Crystal  System  Theory  Remark  Activation barrier from the separately adsorbed reactants [eV]
CH2CHCCHCHCHC + O → CHCHCCHCHCHC + OH reaction with all species adsorbed on Rh(111)  -  r2SCAN+rVV10//rev-vdW-DF2  the same calculation in rev-vdW-DF2 missed its lab check; the slab's lower magnetic state isn't used  1.41
the reaction MoF6* + H* → MoF5* + HF* on Mo(111)  -  r2SCAN+rVV10//rev-vdW-DF2  the same calculation in rev-vdW-DF2 missed its lab check; only an estimate, as no saddle converged; further bonds break past the saddle  0.02
the reaction Ru(tmm)(CO)3* + O* → Ru(tmm)(CO)2* + CO2* on Ru(10-11)  tmm: trimethylenemethane  optB88-vdW//rev-vdW-DF2  the same calculation in rev-vdW-DF2 missed its lab check; only an estimate, as no saddle converged  1.82
RhCl(PF3)2* + AlCl3* -> Rh(PF3)2* + AlCl4* on Al/Rh-terminated RhAl (110)  -  optB88-vdW//rev-vdW-DF2  the same calculation in rev-vdW-DF2 missed its lab check; only an estimate, as no saddle converged; further bonds break past the saddle  0.78
reaction Ir(hfac)* + O* → Ir* + CF3C(O)2CHC(CF3)O* on Ir(211)  hfac: hexafluoroacetylacetonate  rev-vdW-DF2  this method missed its lab check; the barrier may be too low, as DFT didn't follow the whole path; a much lower path may exist  2.00
reaction Al(CH3CH(CH2)CH3)3Cl* + Ti(N(CH3)2)2Cl* → Ti(CH3CH(CH2)CH3)(N(CH3)2)2Cl* + Al(CH3CH(CH2)CH3)2Cl* on Al-terminated Al3Ti(110)  -  optB88-vdW//rev-vdW-DF2  the same calculation in rev-vdW-DF2 missed its lab check; only an estimate, as no saddle converged  1.48
the reaction ScCp2Cl* + AlI3* → ScCp2* + AlClI3* on Al/Sc-terminated Al3Sc(111)  -  r2SCAN+rVV10//rev-vdW-DF2  the same calculation in rev-vdW-DF2 missed its lab check; further bonds break past the saddle  0.86
the reaction NH* + O* → OH* + N* on Si-terminated hexagonal MoSi2(10-11)  -  RPBE//rev-vdW-DF2  -  1.08
NH2* + O* → NH* + OH* on the Si-terminated PtSi(011) surface (b < a < c)  -  rev-vdW-DF2  this method missed its lab check; the surface itself rearranges  0.44
reaction of adsorbed H2O with adsorbed Cl to form adsorbed HCl and adsorbed OH on the Si-terminated (110) facet of Mo5Si3  -  RPBE//rev-vdW-DF2  -  0.79
reaction of surface-bound MoO2Cl2 with one hydrogen adatom that leaves MoO2Cl and HCl adsorbed on the Mo/N-terminated (001) face of beta-phase Mo2N  -  rev-vdW-DF2  this method missed its lab check; probably too high; only an estimate, as no saddle converged  2.45
reaction of adsorbed HF with adsorbed O to give adsorbed OH and adsorbed F on the Si-terminated (112) surface of tetragonal WSi2  -  optB88-vdW//rev-vdW-DF2  the same calculation in rev-vdW-DF2 missed its lab check; the surface itself rearranges; a lower minimum lies just before the saddle; the saddle is mainly another motion than the bond's breaking; the top lies below the separated reactants or products  -0.21